Computed values

1. gaseous Y(NH2)(NMe2)2⁺, doublet, cation of: amidobis(dimethylamido)yttrium: ωB97X-D3(BJ) lowest Hirshfeld spin population on one dimethylamido ligand 0.03, highest Hirshfeld spin population on one dimethylamido ligand 0.95